Calculated properties

When a 3-atom Fe cluster on Co(0001) (lowest flat-lying form) is calculated with RPBE, the shortest Fe-Fe distance within the cluster is 2.68 Å, the shortest distance to a surface Co atom is 2.34 Å, the net Bader charge on the cluster is 0.54 e, the net Hirshfeld spin moment on the cluster is 9.6 μB and the adhesion energy against the free cluster frozen in this shape (positive if bound) is 7.42 eV.
We ran r²SCAN+rVV10 on Fe_2 cluster on TiN(111) with O at 100% of the next-layer N sites (lowest flat-lying form) (remark: an idealized termination) and found that its shortest Fe-Fe distance within the cluster is 2.27 Å, its shortest distance to a surface O atom is 1.90 Å, its net Bader charge on the cluster is 1.42 e, its net Hirshfeld spin moment on the cluster is 7.5 μB and its adhesion energy against the free cluster frozen in this shape (positive if bound) is 3.64 eV.